First-principles data

Crystal, Space group, Case, Method, Remark, Isotropic ⁸⁷Sr hyperfine coupling constant [MHz], Dipolar hyperfine coupling constant T of ⁸⁷Sr (A∥ = a_iso + 2T) [MHz]
monoclinic ZrO2, P21/c, "Sr on Zr's site next to Ta on Zr's site, charge 0, spin 1/2, about C1 symmetry, nucleus: Sr with 7 O at 2.33 to 2.47 Å, part of the defect, 2.38 Å from the atom with the most spin", DD-PBE0 on HSE06 geometries, this charge is never the stable one; the isotropic part lacks core polarization, -16.1, -5.13
tetragonal SrTiO₃, -, "pair made of an Al atom occupying a Ti lattice site and a H interstitial (Al(Ti)–Hᵢ), charge +1, spin 1/2, about C1 symmetry, nucleus: Sr with 1 H at 2.44 Å and 11 O at 2.54 to 2.87 Å, 2.85 Å from the atom with the most spin", DD-PBE0 on HSE06 geometries, some of the distortion may be the host's own; the isotropic part lacks core polarization, 4.38, 0.32
m-HfO₂, -, "pair made of a N atom occupying an O lattice site and a Sr atom occupying a Hf lattice site (N(O)–Sr(Hf)), charge +2, spin 1/2, on the O site with 3 Hf at a mean 2.08 Å, about C1 symmetry, nucleus: Sr with 7 O at 2.27 to 3.03 Å and 1 N at 2.99 Å, part of the defect, 2.99 Å from the atom with the most spin", r²SCAN on HSE06 geometries, the isotropic part lacks core polarization, 0.49, -0.11
wurtzite GaN, -, "Sr atom occupying a Ga lattice site (Sr(Ga)), charge 0, spin 1/2, about Cs symmetry, nucleus: Sr with 5 N at 2.31 to 3.05 Å, part of the defect, 2.32 Å from the atom with the most spin", HSE06, the isotropic part lacks core polarization, -9.18, -13.3